Computed values

formula, symmetry, system, functional, remark, result
a-HfO2 with an OH site density of 6.7 sites/nm², -, "reaction [C4H9S]* + HfCl4 → Cl* + [C4H9S]HfCl3 at a full inhibitor layer of butanethiol (bound by BuSH + OH* → C4H9S* + H2O; 3.3 per nm²), less one molecule per cell,, A = 1.19 nm² per cell", optB88-vdW//r2SCAN+rVV10, not checked against measurements; one patch of a glass that a learned potential made; the separated products may be too high, E(separated products) − E(separated reactants) 0.67 eV
"O/PdSi(010), MnP-type substrate, O coverage of 8.0 atoms/nm² after random deposition and anneal", -, "mean over 2 configurations, 137 Å² surface unit cell", PBEsol + Boltzmann transport, the same calculation in r2SCAN missed its lab check on pure metals, "drift-momentum loss fraction 1 − p on electron scattering (specular = 0) 0.898; surface-scattering contribution to the resistivity–thickness product per surface, thick-film limit, averaged over current directions 20.99 μΩ cm nm; thickness-normalised excess resistivity Δρ·d for one surface of a thick film, current in the [100] direction 15.22 μΩ cm nm; thickness-normalised excess resistivity Δρ·d for one surface of a thick film, current in the [001] direction 26.82 μΩ cm nm"
a-SiO2 with an OH site density of 4.1 sites/nm², -, "reaction O-[C3H9Si]* + TaCl5 → O-TaCl4* + [C3H9Si]Cl at a full inhibitor layer of (dimethylamino)trimethylsilane (bound by SiMe3(NMe2) + H* → SiC3H9* + C2H7N; 2.8 per nm²), 10 Pa gas pressure, 1.45 nm² cell", transition-state theory on optB88-vdW//r2SCAN+rVV10, not checked against measurements; an unconfirmed saddle; one patch of a glass that a learned potential made; the slab has a lower form; with estimated vibrations, "log10 of the net rate per site in s⁻¹ at 250 °C, ignoring competing reactions -7.4; log10 of the net rate per site in s⁻¹ at 400 °C, ignoring competing reactions -5.5; log10 of the net rate per site in s⁻¹ at 550 °C, ignoring competing reactions -4.2"
reaction Ru(PhEt)(chd)* → Ru(cyclo[C(CHCH3)CHCHCHCHCH])(chd)* + H* on Ru(0001) precovered with 7.5 NH per nm², -, "1.59 nm² cell, PhEt: ethylbenzene, chd: 1,3-cyclohexadiene", rev-vdW-DF2, this method missed its lab check on clean surfaces' barriers, forward activation barrier from the adsorbed reactant 0.54 eV
polar orthorhombic Hf0.5Zr0.5O2 (space group 29) with cation-site Zn at 3.12% and compensating O vacancies on 1.56% of the O sublattice, -, "film orientation (111), biaxial strain -2%, alloy model: one Zr16Hf15ZnO63 SQS, domain state: single, tensor axes: 1 = long axis, 3 = P direction from the fluorite reference", r2SCAN, not checked against measurements, stress-form piezoelectric constant (e33) -1.65 C/m²; stress-form piezoelectric constant (e31) -1.40 C/m²; stress-form piezoelectric constant (e32) -1.74 C/m²; stress-form piezoelectric constant (e15) -0.20 C/m²; stress-form piezoelectric constant (e24) 0.68 C/m²
InGaZnO4 in the amorphous state, -, "Zn atom (with a share of the trapped electrons; neighbours O at 1.97, 2.02 and 2.07 Å; nearest metal Zn at 2.38 Å; 2.65 Å from the defect) at interstitial H (charge -1; as a hydroxyl; nearest metals Zn at 2.5 Å, Ga at 2.7 Å, Zn at 2.7 Å, In at 2.8 Å and Zn at 2.8 Å)", r2SCAN, "not checked against measurements; a learned potential made the glass; metals trap two of the electrons, and in HSE06 such forms are almost never as stable as charge +1; includes a lasting rearrangement of the glass; without the cell's charged background, about 0.2 eV higher per unit of positive charge; with the core hole its sign may differ", "ΔEB(Zn 1s, initial state) with respect to the pristine-film Zn average 0.81 eV; initial-state Zn 1s core-level shift (CLS) from the same atom's binding energy in the pristine structure 0.78 eV"
ZrAl, Cmcm, stoichiometric crystal, RPBE + transition-state theory with r2SCAN vibrations, the same calculation in r2SCAN missed its lab check on diffusion in compounds; a lower path may exist, "Arrhenius activation energy of the c-axis mass-transport diffusion coefficient of Zr (not the tracer coefficient) at 300 °C 3.70 eV; log10 D_Zr (cm²/s) at 100 °C, ∥ c, net transport, not tracer -51.3; log10 D_Zr (cm²/s) at 300 °C, ∥ c, net transport, not tracer -33.9; log10 D_Zr (cm²/s) at 400 °C, ∥ c, net transport, not tracer -29.0"
Ru(NH3)4(OH)(H2O)⁺ (aq), -, "octahedral coordination, spin singlet", ωB97M-V/SMD//B3LYP-D4 with 12 explicit outer waters, -, summed IAO partial charge of the outer waters -0.04 e
Si(100)-(2×1) with the dangling bond of every dimer atom saturated by one Cl, -, "surface Cl atom (bonded to Hf of the adsorbate; 2.1 Å above the adsorbate-free surface's top heavy atom) beside reacted HfF4 (turned into ClF4Hf (with Cl from the slab, on Si)), surface coverage 0.85 nm⁻²", r2SCAN on r2SCAN+rVV10 geometries, other products may be lower, "Q_Bader of Cl (ground state) -0.61 e; QTAIM charge of Cl in the presence of the core hole, including the hole's charge 0.12 e"
gallium–antimony neutral-atom pair in isolation, -, "ΔE = E_pair − ΣE_atom, lowest electronic state identified", scalar-relativistic r2SCAN, not checked against measurements, interatomic potential at 2.2 Å -1.134 eV; interatomic potential at 2.4 Å -1.678 eV
elementary step CH2NH2* + * → CHNH2* + H* on W(110), -, -, r2SCAN+rVV10//rev-vdW-DF2, the same calculation in rev-vdW-DF2 missed its lab check, forward activation barrier from the adsorbed reactant 0.56 eV
amorphous Ga-Zn-O with Ga:Zn = 1:2, -, "O atom (of a hydroxyl; neighbours Zn at 2.03 Å (which has 4 O), Zn at 2.12 Å (4 O), Zn at 2.13 Å (4 O); H at 0.972 Å; 0.97 Å from the defect) at interstitial H (charge +1; as a hydroxyl; nearest metals Zn at 2.5 Å, Zn at 2.5 Å, Zn at 2.5 Å, Zn at 2.9 Å and Ga at 2.9 Å)", r2SCAN, "not checked against measurements; a learned potential made the glass; without the cell's charged background, about 0.2 eV higher per unit of positive charge; with the core hole its sign may differ", "ΔEB(O 1s, initial state) with respect to the pristine-film O average 1.07 eV; initial-state O 1s core-level shift (CLS) from the same atom's binding energy in the pristine structure 1.27 eV"
PH* dissociation to H* and P* on the Al-terminated θ-CuAl2(001) surface, -, -, RPBE//rev-vdW-DF2, -, forward activation barrier from the adsorbed reactant 0.34 eV
clean (111) surface of platinum, -, "O atom (in O3Ru; bonded to Ru) of the adsorbed product of the step RuO4 → RuO3* + O*, surface coverage 0.94 nm⁻²", r2SCAN ΔSCF on r2SCAN+rVV10 geometries, not checked against measurements; the program warned about the relaxation's electronic state; the product may have lower forms, "O 1s BE shift (after adding the work function of the surface without adsorbates, reference: O attached to Ru in RuO4 vapor) -4.24 eV; ΔBE_initial(O 1s) vs. O bonded to Ru in RuO4(g), with Φ of the adsorbate-free surface added -0.63 eV; final-state relaxation contribution to the O 1s chemical shift from oxygen bonded to ruthenium in the free RuO4 molecule, vacuum-referenced by adding the adsorbate-free surface's work function -3.61 eV"
monoclinic As2Se3, P21/c, interstitial Mg, DD-RSH-CAM, -, nearest-neighbor Mg-Se distance (charge state +2) 2.66 angstrom; nearest-neighbor Mg-Se distance (charge state 0) 2.54 angstrom
a-Si3N4 surface at coverages of 4.3 nm⁻² for NH2 and 4.3 nm⁻² for NH, -, "C atom (in C6H10; bonded to 2 C, and to N of the surface) of reacted 3-hexyne (inserted into a surface Si-N bond), surface coverage 0.86 nm⁻²", HSE06 ΔSCF on r2SCAN+rVV10 geometries, "not checked against measurements; one small patch, and a learned potential made the glass; the surface is metastable, as it has a lower form; other products may be lower", core-level C 1s binding-energy shift (relative to C bonded to 2 C in gaseous hexyne) -0.58 eV